Relaxed structures from a DFT study of the etch step (*N)2(*NH)SiF + HF(g) + H2O(g) → (*N)2SiF2···*NH2 + H2O(g) (HF adding across the Si-N back bond (to *NH), with H2O as the proton's relay; biaxially strained by -4%) on β-Si3N4(0001) with 6.0 NH2 and 6.0 NH per nm²

They can include metastable forms, forms that only their symmetry keeps from distorting, and reference structures, such as a clean host or a free molecule. Many lattices were held, and may come from another functional. Learned potentials proposed many of the starting structures, and made any amorphous part.

A slab (2 F, 46 H, 68 N, 1 O and 45 Si atoms), relaxed in r2SCAN+rVV10 with the first 60 atoms held:
162
Lattice="12.6318 0 0 -6.3159 10.9395 0 0 0 25" pbc="T T F"
H 10.47 0.937 6
H 6.585 1.306 6
H 1.892 1.403 6
H 4.155 4.584 6
H 0.269 4.953 6
H 8.208 5.05 6
H -2.161 8.23 6
H 6.585 8.599 6
H 1.893 8.696 6
H 4.364 1.791 6.36
H -0.631 2.618 6.36
H 8.898 2.885 6.359
H -1.951 5.438 6.36
H 5.685 6.264 6.36
H 2.582 6.531 6.359
H 4.364 9.084 6.36
H -0.631 9.911 6.36
H -3.734 10.178 6.359
N 8.421 0 7.197
Si 10.067 0.204 7.197
Si 7.422 1.323 7.197
Si 1.459 2.119 7.197
N -0.195 2.296 7.197
N 4.425 2.329 7.197
N 8.402 2.667 7.197
N 2.105 3.647 7.197
Si 3.751 3.85 7.197
Si 1.106 4.97 7.197
Si 7.775 5.766 7.197
N 6.121 5.943 7.197
N -1.891 5.976 7.197
N 2.086 6.314 7.197
N -4.211 7.293 7.197
Si -2.565 7.497 7.197
Si 7.422 8.616 7.197
Si 1.459 9.412 7.197
N -0.195 9.589 7.197
N 4.425 9.622 7.197
N -4.229 9.96 7.197
N 4.211 0 8.649
N 10.545 0.979 8.649
N 1.891 1.317 8.649
N 6.511 1.35 8.649
Si 4.857 1.527 8.649
Si -1.106 2.323 8.649
Si 8.881 3.443 8.649
N -2.105 3.647 8.649
N 4.229 4.626 8.649
N 0.195 4.997 8.649
N 8.207 4.964 8.649
Si -1.459 5.174 8.649
Si 5.21 5.97 8.649
Si 2.565 7.089 8.649
N 4.211 7.293 8.649
N -2.086 8.272 8.649
N 1.891 8.61 8.649
N 6.511 8.643 8.649
Si 4.857 8.82 8.649
Si -1.106 9.616 8.649
Si -3.751 10.735 8.649
N 8.422 0.002 10.141
Si 10.091 0.218 10.135
Si 7.398 1.338 10.134
Si 1.461 2.096 10.122
N -0.225 2.285 10.122
N 4.45 2.311 10.118
N 8.41 2.699 10.119
N 2.104 3.651 10.142
Si 3.775 3.866 10.134
Si 1.081 4.987 10.132
Si 7.775 5.738 10.132
N 6.09 5.925 10.117
N -1.867 5.953 10.119
N 2.088 6.35 10.118
N -4.21 7.291 10.14
Si -2.541 7.511 10.137
Si 7.398 8.627 10.135
Si 1.458 9.388 10.133
N -0.227 9.578 10.119
N 4.456 9.606 10.118
N -4.228 9.993 10.12
N 10.54 0.943 11.625
N 1.881 1.346 11.602
N 6.541 1.364 11.62
Si 4.859 1.55 11.602
Si -1.082 2.296 11.612
Si 8.856 3.429 11.608
N 4.222 4.592 11.624
N 0.225 5.009 11.621
N 8.182 4.982 11.619
Si -1.459 5.2 11.606
Si 5.228 5.955 11.602
Si 2.542 7.093 11.599
N -2.092 8.233 11.626
N 1.866 8.64 11.62
N 6.549 8.644 11.623
Si 4.872 8.853 11.606
Si -1.085 9.593 11.608
Si -3.78 10.718 11.612
N -2.1 3.64 11.713
N 4.212 7.299 11.686
N -2.107 10.936 11.699
N 4.419 2.35 13.035
N 8.369 2.669 13.042
N 6.122 5.925 13.04
N -1.882 5.999 13.04
N 2.069 6.328 13.035
N -0.176 9.567 13.038
N 4.451 9.65 13.043
N -4.275 9.967 13.042
Si 10.096 0.253 13.147
Si 7.363 1.318 13.137
Si 1.505 2.102 13.084
N -0.164 2.261 13.052
Si 3.783 3.909 13.145
Si 1.058 4.986 13.123
Si 7.796 5.724 13.124
Si 1.494 9.365 13.142
Si -2.539 7.559 13.157
Si 7.363 8.615 13.152
N 8.422 0.002 13.324
N 2.104 3.661 13.317
N 8.421 7.287 13.318
H 9.122 2.673 13.728
H -2.206 5.345 13.742
H 2.826 6.335 13.717
H 5.758 6.603 13.71
H 4.11 8.986 13.735
H -0.589 10.182 13.736
H 4.193 1.688 13.768
H -0.578 2.866 13.754
H -3.616 10.088 13.806
F 1.996 1.297 14.383
N 10.497 1.138 14.575
N 6.403 1.247 14.577
N 4.171 4.767 14.593
N 8.248 4.896 14.603
N 0.131 4.991 14.615
N -2.117 8.399 14.6
N 6.4 8.498 14.586
N 2.056 8.587 14.58
H 7.713 4.051 14.771
H 5.128 4.977 14.825
H -0.333 5.881 14.777
H 1.713 7.678 14.848
H -1.139 8.544 14.801
H 5.84 9.296 14.846
H 11.454 1.239 14.872
H 5.854 2.043 14.863
H 6.895 0.842 15.363
H 9.891 0.951 15.363
H 9.743 4.276 15.444
H 3.654 4.433 15.397
H 0.782 4.814 15.378
H 8.131 5.545 15.382
H -2.581 7.996 15.411
H 6.96 8.192 15.375
H 2.135 9.207 15.375
H -1.334 4.307 15.574
O -2.157 4.25 16.112
H -2.52 5.595 16.671
F -2.9 6.472 16.913

A slab (2 F, 46 H, 68 N, 1 O and 45 Si atoms), relaxed in r2SCAN+rVV10 with the first 60 atoms held:
162
Lattice="12.6318 0 0 -6.3159 10.9395 0 0 0 25" pbc="T T F"
H 10.47 0.937 6
H 6.585 1.306 6
H 1.892 1.403 6
H 4.155 4.584 6
H 0.269 4.953 6
H 8.208 5.05 6
H -2.161 8.23 6
H 6.585 8.599 6
H 1.893 8.696 6
H 4.364 1.791 6.36
H -0.631 2.618 6.36
H 8.898 2.885 6.359
H -1.951 5.438 6.36
H 5.685 6.264 6.36
H 2.582 6.531 6.359
H 4.364 9.084 6.36
H -0.631 9.911 6.36
H -3.734 10.178 6.359
N 8.421 0 7.197
Si 10.067 0.204 7.197
Si 7.422 1.323 7.197
Si 1.459 2.119 7.197
N -0.195 2.296 7.197
N 4.425 2.329 7.197
N 8.402 2.667 7.197
N 2.105 3.647 7.197
Si 3.751 3.85 7.197
Si 1.106 4.97 7.197
Si 7.775 5.766 7.197
N 6.121 5.943 7.197
N -1.891 5.976 7.197
N 2.086 6.314 7.197
N -4.211 7.293 7.197
Si -2.565 7.497 7.197
Si 7.422 8.616 7.197
Si 1.459 9.412 7.197
N -0.195 9.589 7.197
N 4.425 9.622 7.197
N -4.229 9.96 7.197
N 4.211 0 8.649
N 10.545 0.979 8.649
N 1.891 1.317 8.649
N 6.511 1.35 8.649
Si 4.857 1.527 8.649
Si -1.106 2.323 8.649
Si 8.881 3.443 8.649
N -2.105 3.647 8.649
N 4.229 4.626 8.649
N 0.195 4.997 8.649
N 8.207 4.964 8.649
Si -1.459 5.174 8.649
Si 5.21 5.97 8.649
Si 2.565 7.089 8.649
N 4.211 7.293 8.649
N -2.086 8.272 8.649
N 1.891 8.61 8.649
N 6.511 8.643 8.649
Si 4.857 8.82 8.649
Si -1.106 9.616 8.649
Si -3.751 10.735 8.649
N 8.419 0.001 10.146
Si 10.086 0.219 10.123
Si 7.395 1.338 10.137
Si 1.461 2.099 10.121
N -0.228 2.278 10.126
N 4.457 2.312 10.119
N 8.412 2.698 10.124
N 2.103 3.651 10.126
Si 3.771 3.864 10.132
Si 1.078 4.986 10.141
Si 7.774 5.735 10.134
N 6.09 5.923 10.117
N -1.865 5.954 10.12
N 2.084 6.351 10.114
N 8.421 7.288 10.14
Si -2.542 7.509 10.135
Si 7.401 8.626 10.132
Si 1.455 9.385 10.134
N -0.229 9.578 10.121
N 4.454 9.609 10.117
N -4.226 9.99 10.117
N 10.533 0.953 11.617
N 1.886 1.352 11.595
N 6.547 1.36 11.63
Si 4.861 1.559 11.61
Si -1.072 2.31 11.623
Si 8.867 3.435 11.608
N 4.216 4.587 11.62
N 0.234 5.01 11.633
N 8.179 4.982 11.625
Si -1.441 5.208 11.611
Si 5.22 5.945 11.599
Si 2.533 7.082 11.599
N -2.105 8.241 11.621
N 1.865 8.639 11.623
N 6.544 8.643 11.615
Si 4.869 8.836 11.592
Si -1.095 9.597 11.607
Si -3.782 10.727 11.604
N 4.208 0.004 11.702
N -2.094 3.649 11.712
N 4.206 7.292 11.677
N 4.439 2.363 13.046
N 8.4 2.646 13.039
N 6.118 5.921 13.035
N -1.901 6.013 13.029
N 2.063 6.332 13.034
N -0.194 9.559 13.043
N 4.439 9.629 13.038
N -4.29 9.972 13.028
Si 10.057 0.21 13.069
Si 1.495 2.091 13.089
N -0.181 2.208 13.067
Si 3.76 3.91 13.145
Si 7.789 5.737 13.122
Si -2.55 7.564 13.148
Si 7.353 8.623 13.14
Si 1.47 9.34 13.148
Si 7.357 1.323 13.152
Si 1.046 4.993 13.181
N 2.089 3.649 13.281
N 8.41 7.3 13.323
N 2.09 10.927 13.33
H 2.811 6.346 13.724
H 5.726 6.566 13.719
H 4.062 8.961 13.71
H -0.605 10.168 13.747
H 4.16 1.702 13.763
H 8.945 2.941 13.84
H -2.114 5.358 13.772
H -3.665 10.144 13.806
H -0.537 2.734 13.87
F 2.052 1.273 14.349
N 6.423 1.267 14.603
N 4.129 4.783 14.582
N 8.232 4.93 14.614
N -2.137 8.412 14.592
N 6.395 8.514 14.583
N 2.031 8.577 14.598
N 10.554 0.872 14.704
N 0.236 5.046 14.669
H 5.828 2.045 14.844
H 1.706 7.649 14.83
H 5.852 9.323 14.842
H 11.504 1.265 14.91
H 7.626 4.15 14.854
H 5.075 4.955 14.879
H -0.432 5.77 14.876
H -1.173 8.513 14.868
H 9.961 1.655 15.095
H 0.091 4.197 15.227
H 10.404 0.095 15.348
H 6.963 0.967 15.406
H 3.511 4.565 15.354
H 8.18 5.613 15.366
H -2.726 8.186 15.383
H 6.961 8.215 15.369
H 1.96 9.191 15.401
H 9.492 3.841 15.627
F -0.458 2.598 15.76
O 9.745 3.016 16.074
H 10.762 2.989 16.087

A slab (2 F, 46 H, 68 N, 1 O and 45 Si atoms), relaxed in r2SCAN+rVV10 with the first 60 atoms held:
162
Lattice="12.6318 0 0 -6.3159 10.9395 0 0 0 25" pbc="T T F"
H 10.47 0.937 6
H 6.585 1.306 6
H 1.892 1.403 6
H 4.155 4.584 6
H 0.269 4.953 6
H 8.208 5.05 6
H -2.161 8.23 6
H 6.585 8.599 6
H 1.893 8.696 6
H 4.364 1.791 6.36
H -0.631 2.618 6.36
H 8.898 2.885 6.359
H -1.951 5.438 6.36
H 5.685 6.264 6.36
H 2.582 6.531 6.359
H 4.364 9.084 6.36
H -0.631 9.911 6.36
H -3.734 10.178 6.359
N 8.421 0 7.197
Si 10.067 0.204 7.197
Si 7.422 1.323 7.197
Si 1.459 2.119 7.197
N -0.195 2.296 7.197
N 4.425 2.329 7.197
N 8.402 2.667 7.197
N 2.105 3.647 7.197
Si 3.751 3.85 7.197
Si 1.106 4.97 7.197
Si 7.775 5.766 7.197
N 6.121 5.943 7.197
N -1.891 5.976 7.197
N 2.086 6.314 7.197
N -4.211 7.293 7.197
Si -2.565 7.497 7.197
Si 7.422 8.616 7.197
Si 1.459 9.412 7.197
N -0.195 9.589 7.197
N 4.425 9.622 7.197
N -4.229 9.96 7.197
N 4.211 0 8.649
N 10.545 0.979 8.649
N 1.891 1.317 8.649
N 6.511 1.35 8.649
Si 4.857 1.527 8.649
Si -1.106 2.323 8.649
Si 8.881 3.443 8.649
N -2.105 3.647 8.649
N 4.229 4.626 8.649
N 0.195 4.997 8.649
N 8.207 4.964 8.649
Si -1.459 5.174 8.649
Si 5.21 5.97 8.649
Si 2.565 7.089 8.649
N 4.211 7.293 8.649
N -2.086 8.272 8.649
N 1.891 8.61 8.649
N 6.511 8.643 8.649
Si 4.857 8.82 8.649
Si -1.106 9.616 8.649
Si -3.751 10.735 8.649
Si 10.101 0.211 10.132
Si 7.406 1.318 10.125
N -0.219 2.288 10.106
N 4.462 2.319 10.118
N 8.413 2.687 10.115
N 2.104 3.629 10.133
Si 3.767 3.866 10.128
Si 1.087 4.965 10.126
Si 7.775 5.743 10.129
N 6.092 5.921 10.113
N -1.85 5.968 10.118
N 2.077 6.34 10.111
N -4.209 7.295 10.134
Si -2.542 7.519 10.136
Si 7.404 8.638 10.134
Si 1.45 9.38 10.135
N -0.234 9.587 10.124
N 4.461 9.602 10.117
N -4.233 10.014 10.138
N 2.12 10.927 10.137
Si 1.469 2.069 10.18
Si -1.108 2.321 11.543
N 10.57 0.93 11.636
N 6.561 1.313 11.605
Si 4.886 1.577 11.604
Si 8.849 3.434 11.592
N 4.173 4.628 11.6
N 0.237 4.961 11.625
N 8.182 4.983 11.614
Si -1.442 5.216 11.6
Si 5.225 5.947 11.592
Si 2.537 7.072 11.592
N -2.115 8.258 11.62
N 1.847 8.615 11.616
N 6.54 8.616 11.612
Si 4.868 8.83 11.592
Si -1.11 9.622 11.61
N 4.193 0.034 11.725
N 1.811 1.358 11.71
N -2.11 3.661 11.681
N 4.206 7.288 11.674
Si -3.809 10.756 11.651
N -0.214 2.342 13.047
N 4.645 2.48 13.019
N 8.4 2.63 13.018
N 6.121 5.887 13.032
N -1.869 6.018 13.029
N 2.07 6.314 13.037
N -0.209 9.543 13.048
N 4.428 9.602 13.033
Si 10.055 0.19 13.124
Si 7.36 1.306 13.133
Si 3.802 3.927 13.133
Si 1.099 4.951 13.12
Si 7.794 5.706 13.129
Si -2.55 7.565 13.142
Si 7.337 8.581 13.141
Si 1.46 9.334 13.133
N -4.334 9.949 13.056
N 2.13 3.617 13.347
N 8.415 7.274 13.32
N 2.08 10.911 13.279
Si 1.56 2.009 13.402
H -0.434 3.204 13.571
H -0.76 1.675 13.665
H 4.391 1.821 13.745
H -2.212 5.357 13.721
H 2.833 6.324 13.713
H 5.741 6.542 13.715
H 4.025 8.93 13.685
H -0.604 10.171 13.744
H 8.97 2.919 13.801
H -3.7 10.106 13.83
F 2.789 1.146 14.089
N 0.097 4.895 14.55
N 10.704 0.884 14.557
N 6.464 1.228 14.608
N 4.145 4.819 14.584
N 8.341 4.892 14.57
N -2.149 8.395 14.598
N 6.363 8.421 14.568
N 2.044 8.577 14.573
H -0.42 5.741 14.753
H 5.722 9.153 14.826
H 5.915 2.005 14.939
H 7.828 4.079 14.884
H 5.103 4.971 14.859
H 1.72 7.668 14.858
H -1.193 8.558 14.871
F 0.897 1.86 15.002
H 11.415 0.372 15.061
H 10.345 1.631 15.139
H 0.656 4.605 15.347
H 8.454 5.54 15.341
H 6.967 0.778 15.362
H 3.584 4.495 15.362
H 6.903 8.114 15.367
H -2.745 8.186 15.386
H 2.158 9.209 15.354
H -1.319 3.806 15.796
H -0.554 2.58 16.182
O -1.365 3.062 16.413

A slab (2 F, 46 H, 68 N, 1 O and 45 Si atoms), relaxed in r2SCAN+rVV10 with the first 60 atoms held:
162
Lattice="12.6318 0 0 -6.3159 10.9395 0 0 0 25" pbc="T T F"
H 10.47 0.937 6
H 6.585 1.306 6
H 1.892 1.403 6
H 4.155 4.584 6
H 0.269 4.953 6
H 8.208 5.05 6
H -2.161 8.23 6
H 6.585 8.599 6
H 1.893 8.696 6
H 4.364 1.791 6.36
H -0.631 2.618 6.36
H 8.898 2.885 6.359
H -1.951 5.438 6.36
H 5.685 6.264 6.36
H 2.582 6.531 6.359
H 4.364 9.084 6.36
H -0.631 9.911 6.36
H -3.734 10.178 6.359
N 8.421 0 7.197
Si 10.067 0.204 7.197
Si 7.422 1.323 7.197
Si 1.459 2.119 7.197
N -0.195 2.296 7.197
N 4.425 2.329 7.197
N 8.402 2.667 7.197
N 2.105 3.647 7.197
Si 3.751 3.85 7.197
Si 1.106 4.97 7.197
Si 7.775 5.766 7.197
N 6.121 5.943 7.197
N -1.891 5.976 7.197
N 2.086 6.314 7.197
N -4.211 7.293 7.197
Si -2.565 7.497 7.197
Si 7.422 8.616 7.197
Si 1.459 9.412 7.197
N -0.195 9.589 7.197
N 4.425 9.622 7.197
N -4.229 9.96 7.197
N 4.211 0 8.649
N 10.545 0.979 8.649
N 1.891 1.317 8.649
N 6.511 1.35 8.649
Si 4.857 1.527 8.649
Si -1.106 2.323 8.649
Si 8.881 3.443 8.649
N -2.105 3.647 8.649
N 4.229 4.626 8.649
N 0.195 4.997 8.649
N 8.207 4.964 8.649
Si -1.459 5.174 8.649
Si 5.21 5.97 8.649
Si 2.565 7.089 8.649
N 4.211 7.293 8.649
N -2.086 8.272 8.649
N 1.891 8.61 8.649
N 6.511 8.643 8.649
Si 4.857 8.82 8.649
Si -1.106 9.616 8.649
Si -3.751 10.735 8.649
N 8.421 0.002 10.144
Si 10.09 0.217 10.134
Si 7.397 1.338 10.135
Si 1.462 2.1 10.116
N -0.224 2.285 10.12
N 4.447 2.309 10.118
N 8.408 2.701 10.119
N 2.103 3.654 10.143
Si 3.776 3.868 10.137
Si 1.08 4.991 10.136
Si 7.775 5.738 10.133
N 6.091 5.926 10.118
N -1.864 5.954 10.119
N 2.089 6.352 10.121
N -4.209 7.291 10.14
Si -2.541 7.51 10.134
Si 7.398 8.626 10.134
Si 1.459 9.387 10.134
N -0.226 9.576 10.119
N 4.453 9.605 10.118
N -4.227 9.992 10.118
N 10.541 0.943 11.624
N 1.883 1.345 11.593
N 6.541 1.364 11.622
Si 4.859 1.551 11.603
Si -1.085 2.298 11.605
Si 8.855 3.435 11.607
N 4.226 4.588 11.628
N 0.224 5.019 11.63
N 8.185 4.988 11.621
Si -1.46 5.204 11.61
Si 5.232 5.949 11.607
Si 2.545 7.091 11.604
N -2.091 8.234 11.623
N 1.867 8.639 11.622
N 6.547 8.649 11.619
Si 4.869 8.851 11.605
Si -1.083 9.593 11.608
Si -3.778 10.717 11.607
N -2.1 3.643 11.707
N 4.216 7.296 11.689
N -2.106 10.935 11.699
N -0.163 2.267 13.044
N 4.413 2.348 13.034
N 8.375 2.67 13.041
N 6.132 5.915 13.043
N -1.894 5.991 13.049
N 2.079 6.329 13.044
N -0.179 9.564 13.041
N 4.444 9.649 13.04
N -4.283 9.977 13.041
Si 10.094 0.254 13.144
Si 7.364 1.323 13.138
Si 1.508 2.119 13.056
Si 1.058 4.995 13.136
Si 7.804 5.721 13.137
Si -2.544 7.554 13.144
Si 7.357 8.621 13.146
Si 1.493 9.364 13.145
Si 3.792 3.913 13.161
N 8.42 0.003 13.326
N 2.109 3.667 13.31
N 8.417 7.298 13.322
H 9.133 2.677 13.722
H -0.576 2.901 13.722
H -2.323 5.337 13.706
H 2.845 6.325 13.717
H 5.747 6.569 13.723
H 4.096 8.986 13.731
H -0.589 10.183 13.736
H 4.24 1.692 13.786
H -3.609 10.088 13.792
F 1.973 1.301 14.381
N 10.492 1.14 14.577
N 6.402 1.261 14.58
N 4.175 4.762 14.6
N 8.373 4.935 14.573
N 0.148 4.964 14.633
N -2.126 8.416 14.584
N 6.392 8.509 14.579
N 2.052 8.59 14.585
H -0.576 5.671 14.686
H 8.015 4.024 14.818
H 1.724 7.674 14.845
H -1.157 8.528 14.838
H 5.824 9.299 14.845
H 11.45 1.248 14.871
H 5.89 2.083 14.867
H 5.128 4.962 14.857
H 6.91 0.87 15.364
H 9.903 0.9 15.364
H 3.586 4.559 15.402
H 0.824 5.137 15.381
H 8.389 5.553 15.375
H -2.688 8.144 15.38
H 6.925 8.168 15.369
H 2.115 9.208 15.383
H 0.128 3.34 15.681
H 1.021 2.078 15.801
O 0.509 2.706 16.335
H 1.571 3.68 16.811
F 2.203 4.419 16.941

A slab (2 F, 46 H, 68 N, 1 O and 45 Si atoms), relaxed in r2SCAN+rVV10 with the first 60 atoms held:
162
Lattice="12.6318 0 0 -6.3159 10.9395 0 0 0 25" pbc="T T F"
H 10.47 0.937 6
H 6.585 1.306 6
H 1.892 1.403 6
H 4.155 4.584 6
H 0.269 4.953 6
H 8.208 5.05 6
H -2.161 8.23 6
H 6.585 8.599 6
H 1.893 8.696 6
H 4.364 1.791 6.36
H -0.631 2.618 6.36
H 8.898 2.885 6.359
H -1.951 5.438 6.36
H 5.685 6.264 6.36
H 2.582 6.531 6.359
H 4.364 9.084 6.36
H -0.631 9.911 6.36
H -3.734 10.178 6.359
N 8.421 0 7.197
Si 10.067 0.204 7.197
Si 7.422 1.323 7.197
Si 1.459 2.119 7.197
N -0.195 2.296 7.197
N 4.425 2.329 7.197
N 8.402 2.667 7.197
N 2.105 3.647 7.197
Si 3.751 3.85 7.197
Si 1.106 4.97 7.197
Si 7.775 5.766 7.197
N 6.121 5.943 7.197
N -1.891 5.976 7.197
N 2.086 6.314 7.197
N -4.211 7.293 7.197
Si -2.565 7.497 7.197
Si 7.422 8.616 7.197
Si 1.459 9.412 7.197
N -0.195 9.589 7.197
N 4.425 9.622 7.197
N -4.229 9.96 7.197
N 4.211 0 8.649
N 10.545 0.979 8.649
N 1.891 1.317 8.649
N 6.511 1.35 8.649
Si 4.857 1.527 8.649
Si -1.106 2.323 8.649
Si 8.881 3.443 8.649
N -2.105 3.647 8.649
N 4.229 4.626 8.649
N 0.195 4.997 8.649
N 8.207 4.964 8.649
Si -1.459 5.174 8.649
Si 5.21 5.97 8.649
Si 2.565 7.089 8.649
N 4.211 7.293 8.649
N -2.086 8.272 8.649
N 1.891 8.61 8.649
N 6.511 8.643 8.649
Si 4.857 8.82 8.649
Si -1.106 9.616 8.649
Si -3.751 10.735 8.649
N 8.425 0.002 10.144
Si 10.094 0.219 10.136
Si 7.398 1.334 10.133
Si 1.46 2.098 10.117
N -0.226 2.284 10.122
N 4.451 2.31 10.12
N 8.409 2.698 10.119
N 2.105 3.65 10.134
Si 3.774 3.867 10.134
Si 1.082 4.987 10.134
Si 7.775 5.739 10.132
N 6.089 5.928 10.12
N -1.866 5.955 10.118
N 2.091 6.349 10.121
N 8.42 7.292 10.136
Si -2.544 7.511 10.132
Si 7.395 8.626 10.133
Si 1.461 9.386 10.135
N -0.225 9.578 10.119
N 4.454 9.604 10.121
N -4.229 9.991 10.118
N 10.545 0.949 11.628
N 1.88 1.341 11.591
N 6.54 1.346 11.619
Si 4.859 1.551 11.605
Si -1.077 2.305 11.616
Si 8.858 3.436 11.6
N 4.218 4.595 11.621
N 0.229 5.007 11.62
N 8.194 4.991 11.615
Si -1.451 5.209 11.608
Si 5.232 5.95 11.61
Si 2.538 7.083 11.61
N -2.105 8.246 11.615
N 1.871 8.638 11.62
N 6.54 8.64 11.618
Si 4.862 8.851 11.612
Si -1.086 9.595 11.606
Si -3.783 10.714 11.609
N -2.098 3.647 11.722
N 4.211 7.294 11.71
N -2.11 10.937 11.711
N 4.436 2.362 13.036
N 8.349 2.667 13.025
N 6.134 5.892 13.047
N -1.872 6.018 13.036
N -0.183 9.545 13.041
N 4.452 9.661 13.049
N -4.298 9.972 13.045
Si 10.082 0.259 13.14
Si 7.356 1.309 13.138
Si 1.511 2.11 13.062
N -0.167 2.263 13.069
Si 3.78 3.915 13.145
Si 1.041 4.987 13.148
Si 7.81 5.716 13.133
N 2.041 6.337 13.051
Si -2.545 7.563 13.138
Si 7.349 8.607 13.143
Si 1.489 9.349 13.146
N 2.104 3.663 13.288
N 8.418 7.293 13.314
N 2.097 10.93 13.321
H -0.45 3.046 13.671
H -2.209 5.355 13.729
H 2.792 6.351 13.739
H 5.758 6.553 13.727
H 4.1 8.997 13.736
H -0.597 10.154 13.741
H 4.213 1.705 13.773
H 9.019 2.832 13.764
H -3.6 10.057 13.779
F 2.054 1.291 14.344
N 10.504 1.055 14.641
N 6.414 1.248 14.588
H 11.086 1.879 14.633
N 0.082 4.84 14.564
N 4.149 4.773 14.594
N 8.37 4.92 14.575
N -2.147 8.431 14.582
N 6.386 8.465 14.574
N 2.051 8.587 14.59
H 5.865 2.041 14.884
H 7.892 4.084 14.878
H 5.101 4.953 14.866
H -0.545 5.567 14.865
H 1.707 7.684 14.875
H -1.181 8.527 14.856
H 5.804 9.233 14.866
H 9.702 1.198 15.243
H 0.456 4.294 15.333
H 8.475 5.567 15.347
H 6.881 0.806 15.368
H 3.569 4.497 15.377
H 6.928 8.126 15.359
H -2.729 8.176 15.369
H 2.163 9.216 15.373
H 0.812 0.272 15.466
H 11.916 0.444 15.626
O 0.129 0.384 16.144
H 0.358 1.824 16.521
F 0.467 2.788 16.679

A slab (2 F, 46 H, 68 N, 1 O and 45 Si atoms), relaxed in r2SCAN+rVV10 with the first 60 atoms held:
162
Lattice="12.6318 0 0 -6.3159 10.9395 0 0 0 25" pbc="T T F"
H 10.47 0.937 6
H 6.585 1.306 6
H 1.892 1.403 6
H 4.155 4.584 6
H 0.269 4.953 6
H 8.208 5.05 6
H -2.161 8.23 6
H 6.585 8.599 6
H 1.893 8.696 6
H 4.364 1.791 6.36
H -0.631 2.618 6.36
H 8.898 2.885 6.359
H -1.951 5.438 6.36
H 5.685 6.264 6.36
H 2.582 6.531 6.359
H 4.364 9.084 6.36
H -0.631 9.911 6.36
H -3.734 10.178 6.359
N 8.421 0 7.197
Si 10.067 0.204 7.197
Si 7.422 1.323 7.197
Si 1.459 2.119 7.197
N -0.195 2.296 7.197
N 4.425 2.329 7.197
N 8.402 2.667 7.197
N 2.105 3.647 7.197
Si 3.751 3.85 7.197
Si 1.106 4.97 7.197
Si 7.775 5.766 7.197
N 6.121 5.943 7.197
N -1.891 5.976 7.197
N 2.086 6.314 7.197
N -4.211 7.293 7.197
Si -2.565 7.497 7.197
Si 7.422 8.616 7.197
Si 1.459 9.412 7.197
N -0.195 9.589 7.197
N 4.425 9.622 7.197
N -4.229 9.96 7.197
N 4.211 0 8.649
N 10.545 0.979 8.649
N 1.891 1.317 8.649
N 6.511 1.35 8.649
Si 4.857 1.527 8.649
Si -1.106 2.323 8.649
Si 8.881 3.443 8.649
N -2.105 3.647 8.649
N 4.229 4.626 8.649
N 0.195 4.997 8.649
N 8.207 4.964 8.649
Si -1.459 5.174 8.649
Si 5.21 5.97 8.649
Si 2.565 7.089 8.649
N 4.211 7.293 8.649
N -2.086 8.272 8.649
N 1.891 8.61 8.649
N 6.511 8.643 8.649
Si 4.857 8.82 8.649
Si -1.106 9.616 8.649
Si -3.751 10.735 8.649
N 8.423 0.002 10.141
Si 10.093 0.218 10.137
Si 7.401 1.339 10.132
Si 1.458 2.099 10.116
N -0.228 2.28 10.126
N 4.452 2.314 10.116
N 8.411 2.703 10.123
N 2.102 3.651 10.132
Si 3.77 3.866 10.13
Si 1.079 4.987 10.135
Si 7.779 5.738 10.135
N 6.093 5.928 10.119
N -1.867 5.952 10.122
N 2.088 6.349 10.12
N 8.419 7.293 10.143
Si -2.543 7.509 10.134
Si 7.394 8.628 10.136
Si 1.461 9.388 10.132
N -0.225 9.577 10.118
N 4.452 9.601 10.121
N -4.229 9.991 10.115
N 10.538 0.941 11.628
N 1.896 1.351 11.587
N 6.542 1.358 11.617
Si 4.864 1.556 11.599
Si -1.076 2.292 11.625
Si 8.86 3.433 11.615
N 4.211 4.599 11.616
N 0.228 5.003 11.623
N 8.194 4.991 11.623
Si -1.452 5.202 11.614
Si 5.228 5.951 11.598
Si 2.531 7.081 11.608
N -2.101 8.244 11.618
N 1.867 8.637 11.619
N 6.539 8.652 11.627
Si 4.858 8.849 11.612
Si -1.086 9.595 11.604
Si -3.775 10.724 11.596
N 4.213 0.001 11.701
N -2.095 3.64 11.728
N 4.206 7.291 11.709
N 4.445 2.369 13.032
N 6.14 5.897 13.03
N -1.859 6.019 13.047
N 2.036 6.328 13.047
N -0.188 9.55 13.042
N -4.273 9.975 13.028
Si 7.359 1.321 13.134
Si 1.517 2.101 13.067
N -0.154 2.211 13.063
N 8.36 2.677 13.05
Si 3.775 3.912 13.134
Si 7.816 5.716 13.144
Si -2.537 7.562 13.144
Si 7.375 8.617 13.142
Si 1.484 9.365 13.134
N 4.418 9.635 13.053
Si 10.09 0.261 13.153
Si 1.031 4.976 13.152
N 8.412 0 13.313
N 2.103 3.661 13.297
N -4.21 7.294 13.32
H 9.128 2.663 13.722
H -2.21 5.357 13.736
H 2.775 6.367 13.745
H 3.958 8.981 13.688
H -3.552 10.037 13.741
H -0.592 10.179 13.731
H 4.215 1.707 13.762
H -0.553 2.821 13.774
H 5.643 6.377 13.769
F 2.111 1.302 14.337
N 10.456 1.144 14.583
N 6.395 1.228 14.577
N 4.182 4.766 14.591
N 0.105 4.853 14.591
N 8.36 4.951 14.589
N -2.159 8.45 14.582
N 2.052 8.586 14.577
N 6.529 8.689 14.665
H 5.652 9.195 14.659
H 1.666 7.693 14.845
H 5.871 2.038 14.874
H 8.067 4.025 14.854
H 5.147 4.762 14.89
H -0.535 5.563 14.904
H -1.2 8.564 14.871
H 11.386 1.278 14.957
H 6.435 7.822 15.177
H 9.815 0.937 15.339
H 0.486 4.295 15.342
H 6.908 0.827 15.352
H 3.571 4.492 15.353
H 8.495 5.565 15.38
H -2.762 8.229 15.364
H 2.104 9.218 15.366
H -5.267 9.826 15.782
H -4.154 10.888 15.83
O -4.834 10.491 16.389
H 0.593 0.773 16.474
F 0.056 1.597 16.466
